Computed values

According to PBEsol on HSE06 geometries, a C_N center in w-AlN (charge +2, spin 1/2, about Cs symmetry, nucleus: N with 4 Al at 1.84 to 1.91 Å, 3.16 Å from the atom with the most spin, mean of 2 alike) (remark: this charge is never the stable one; the ground state is unsure; the sign means little, as η is near 1) has a ¹⁴N quadrupole coupling constant e²qQ/h of -0.37 MHz.
At the r²SCAN on HSE06 geometries level, the C_N–C_N complex in beta-Si3N4 (charge -1, spin 1/2, on the N site with 3 Si at a mean 1.73 Å and the N site with 3 Si at a mean 1.73 Å, about C3h symmetry, nucleus: N with 3 Si at 1.74 Å, 3.0 Å from the atom with the most spin, mean of 2 alike) (remark: this charge is never the stable one) shows a ¹⁴N quadrupole coupling constant e²qQ/h of -2.26 MHz and a Voronoi spin population of the atom of 0.028 electrons.